r2SCAN+SOC run on La3Ru2Sn7 (#10), In_{Sn} (site 3 of 4), substitution level 1/14 finished: DOS within ~0.4 eV of E_F = 0.597 states/eV per atom
LDA run on BaRh2GeP (I4mm), (100) surface, 8.0 Å film finished: calculated E_g = 0.0 eV